Simulation summary

[r²SCAN+rVV10] TiO2(001) (anatase, hydroxylated, terminal OH at 4.7 nm⁻²), surface O atom (bonded to 2 Ti, and to Si of the adsorbate; 0.7 Å below the adsorbate-free surface's top heavy atom) beside intact adsorbed SiHCl3, coverage 0.78 per nm² (remark: the real surface's full reconstruction is left out): shortest bond length O-Ti = 2.05 Å, longest bond length O-Ti = 2.14 Å, bond length O-Si (to the adsorbate) = 1.65 Å